CoIr2PdGe4 [Pm, monoclinic] / SevenNet-l3i5 (machine-learned potential) / atomic volume: 15.5 Å³/atom
LuNbCo4 [F-43m, cubic] / PBEsol / calculated bandgap: 0.00 eV
CaYSeS [P4/mmm], 1 + 1 superlattice / HSE06 / formation energy: -2.13 eV/atom
RbTlK2Cd2O4 [P4mm, tetragonal], superlattice period 1 + 1 / r2SCAN / electron effective mass: 1.10 m0
CeZrS4 [P4/mmm, tetragonal], superlattice period 1 + 1 / PET-OMat-S (machine-learned potential) / bulk modulus K: 88 GPa
LiCuAl2Se2S2 [C2, monoclinic], superlattice period 1 + 1 / r2SCAN / formation energy: -1.12 eV/atom
Ti4SnSb [P-6m2, hexagonal], superlattice period 1 + 1 / r2SCAN / density of states N(E) averaged over approximately EF ± 0.4 eV: 0.966 states/eV per atom
Pt2Rh2CuAl3 [Pmmm], 1 + 1 superlattice / r2SCAN / formation energy: -0.92 eV/atom